* AsSbBrCl2I3, sheet: MS2 (remark: doubtful: it includes the strain energy of another functional's geometry) mixing energy relative to isostructural AsSbCl3I3 and AsSbBr3I3 sheets 1.274 meV per atom